Calculated properties

formula	space group	system	functional	change in volume [%]
hexagonal zinc telluride	P6$_3$mc, #186	at 3 GPa	PBEsol	-5.156
GaBPSb	P3m1, #156	at 3 GPa	PBEsol	-3.019
LiBaAs	P$\bar{6}$m2, #187	at 1.5 GPa	PBEsol	-3.662
wurtzite boron monophosphide	-	at 4 GPa	PBEsol	-2.229
chalcopyrite lithium gallium ditelluride	-	at 1 GPa	PBEsol	-3.107
hcp hafnium metal	P6$_3$/mmc, #194	at 1.5 GPa	PBEsol	-1.264
tetragonal zirconium oxide	-	at 2.5 GPa	PBEsol	-1.298
lithium niobite (LiNbO$_2$)	-	at 8 GPa	PBEsol	-4.528
niobium monophosphide	I4$_1$md, #109	at 12 GPa	PBEsol	-5.237
wurtzite ZnS	P63mc	at 5 GPa	PBEsol	-5.467
Y2C	R-3m	at 1.5 GPa	PBEsol	-2.317
alpha-elemental boron	R$\bar{3}$m, #166	at 5 GPa	PBEsol	-2.161
Ti	P6/mmm	at 12 GPa	PBEsol	-8.297
Nb$_2$AlC MAX phase	-	at 2 GPa	PBEsol	-1.041
1T-palladium ditelluride	-	at 1 GPa	PBEsol	-1.408
PtS	P42/mmc	at 3 GPa	PBEsol	-2.053
rutile zinc difluoride	P4$_2$/mnm, #136	at 4 GPa	PBEsol	-3.247
A7 elemental antimony	-	at 1.5 GPa	PBEsol	-3.223
hexagonal gallium(III) nitride	-	at 8 GPa	PBEsol	-3.827
B11 ZrAg	P4/nmm	at 9 GPa	PBEsol	-6.207
rhombohedral elemental bismuth	-	at 2 GPa	PBEsol	-4.412
ordered Ga$_{0.5}$Al$_{0.5}$N	R3m, #160	at 4.5 GPa	PBEsol	-2.175
D022 TiAl3	I4/mmm	at 1.5 GPa	PBEsol	-1.300
delafossite LaCuO$_2$	-	at 16 GPa	r2SCAN	-10.98
beta-elemental tin	-	at 4.5 GPa	PBEsol	-6.555
greenockite (cadmium(II) sulfide)	-	at 2 GPa	PBEsol	-2.989
niccolite (nickel monoarsenide)	-	at 8 GPa	PBEsol	-4.515
O3-NaCoO2	R-3m	at 2.5 GPa	PBEsol	-1.594
ZnSiN2	P3m1	at 1.5 GPa	PBEsol	-0.796
hexagonal diamond elemental silicon	-	at 4 GPa	PBEsol	-3.841
layered perovskite distrontium titanate	-	at 4 GPa	PBEsol	-2.668
gamma titanium monoaluminide	-	at 15 GPa	PBEsol	-9.709